Calculations on tetragonal V₂ZnCu [P4mm, tetragonal] with AM05 yield a volume per atom of 12.9 Å³ per atom.

With GAM, we obtain for trigonal Sc₂InAl₃N₆ [P3̄m1, trigonal] a conduction-band effective mass of 0.46 m_e.

With LDA, we obtain for YAu3P [I4mm] a DOS within ~0.2 eV of E_F of 0.312 states/eV per atom.

Calculations on SrBiBO4 [C2/m] with r²SCAN+D3(BJ)-ATM yield an ε(0) of 27.8.

Calculations on triclinic BaCaGe₄S₁₀ [P1, triclinic] with PBEsol yield a conduction-band effective mass of 0.37 m_e.

With HISS+SOC, we obtain for tetragonal CdSiN₂ [I4̄2d, tetragonal] (external pressure of 20 GPa) a theoretical direct band gap of 4.949 eV.

With TM, we obtain for orthorhombic vanadium monophosphide [Cmcm, orthorhombic] a DOS within ~0.2 eV of E_F of 0.618 states/eV per atom and a ⟨v_F⟩ of 2.943 10⁵ m/s.

Calculations on trigonal CaAl₂Ge₂ [P3̄m1, trigonal] with rev-vdW-DF2 (remark: without LO-TO splitting) yield a highest optical phonon frequency at Γ of 297 cm^-1.

Calculations on tetragonal SrCa₂LaNi [P4/mmm, tetragonal] (-2.25% (100) biaxial strain) with r2SCAN (remark: without LO-TO splitting) yield a highest optical phonon frequency at Γ of 205 cm^-1.

With CHGNet 0.3.0 (machine-learned potential), we obtain for tetragonal SrCuTeF [P4/nmm, tetragonal] (ε_[100] = +2.4%, uniaxial) a strain-induced change in total energy of 1.533 meV per atom and a tension-positive uniaxial stress of 0.967 GPa.

With r2SCAN, we obtain for MgMnPd4Au2N2 [I4/mmm] (remark: not the ground state) a volume per atom of 13.9 Å³ per atom.

With PBEsol, we obtain for β-trisilicon tetranitride [P6₃/m, hexagonal] (ε_[112̄0] = -0.75%, uniaxial) a strain-induced change in total energy of 0.571 meV per atom and a tension-positive uniaxial stress of -2.320 GPa.